Computed values

## reaction MoO2(acac)2* → MoO2(CH3C(O)CC(CH3)O)(acac)* + H* on Mo(110) precovered with 4.6 O per nm², 1.75 nm² cell, acac: acetylacetonate
rev-vdW-DF2 results
remark: this method missed its lab check on clean surfaces' barriers
Ea from the adsorbed reactant: 0.64 eV
Ea,app (from the gas-phase reactant): -4.87 eV
change in transition-state energy from the clean surface, with both energies relative to the gas: 0.53 eV

## reaction Ru(EtCp)2* → Ru(cyclo[C(CH2CH3)CCHCHCH])(EtCp)* + H* on Ru(10-15) precovered with 11.8 H per nm², 1.69 nm² of surface per periodic cell
optB88-vdW//rev-vdW-DF2 results
remark: the same calculation in rev-vdW-DF2 missed its lab check on clean surfaces' barriers; an adsorbate's ring lies on the surface, and has nearly left its metal; an adsorbed state may be short-lived
Ea from the adsorbed reactant: 1.08 eV

## the reaction AlClI3* → AlI3* + Cl* on Al/Cu-terminated η2-CuAl(001) (axes b < c < a)
RPBE//rev-vdW-DF2 results
Ea from the adsorbed reactant: 0.00 eV

## dissociation of adsorbed CHC(O)CC(O)O into adsorbed CHC(O)CCO and O on Ir(100)
r2SCAN+rVV10//rev-vdW-DF2 results
remark: the same calculation in rev-vdW-DF2 missed its lab check
Ea from the adsorbed reactant: 0.64 eV

## SiH₃CH₃* → SiH₂CH₃* + H* on Ni/Si-terminated NiSi(111) with 1.7 preadsorbed CH₂CHCH₂ per nm², 1.16 nm² of surface per periodic cell
optB88-vdW//rev-vdW-DF2 results
remark: the same calculation in rev-vdW-DF2 missed its lab check on clean surfaces' barriers
Ea from the adsorbed reactant: 0.15 eV
Ea,rev (from separately adsorbed products): 1.34 eV
Ea,app (from the gas-phase reactant): -0.26 eV
change in transition-state energy from the clean surface, with both energies relative to the gas: -0.13 eV

## Rh(acac)3* → Rh(CH₃C(O)CHC(CH₂)O)(acac)2* + H* step on rhodium (211) bearing 5.6 adsorbed NH per nm², 1.78 nm² cell, acac: acetylacetonate
r2SCAN+rVV10//rev-vdW-DF2 results
remark: the same calculation in rev-vdW-DF2 missed its lab check on clean surfaces' barriers; the slab's lower magnetic state isn't used
Ea from the adsorbed reactant: 0.56 eV

## HCl(ads) → Cl(ads) + H(ads) on PtSi(011) (Si termination, axes b < a < c) with 7.6 Pt nm⁻² preadsorbed, 1.58 nm² of surface per periodic cell
rev-vdW-DF2 results
remark: this method missed its lab check on clean surfaces' barriers; an adsorbed state may be short-lived; the layer has a lower arrangement that the search missed; the saddle has no imaginary mode on a rigid slab
Ea from the adsorbed reactant: 0.05 eV

## reaction SiH3Cl* → SiH3* + Cl* on Si-terminated C54-TiSi2(111) precovered with 3.9 (Cp) per nm², 1.82 nm² of surface per periodic cell
RPBE//rev-vdW-DF2 results
remark: the layer has a lower arrangement that the search missed; the surface itself rearranges; DFT didn't follow the whole path; the reactant is unbound in this method, so this means little
Ea from the adsorbed reactant: 1.52 eV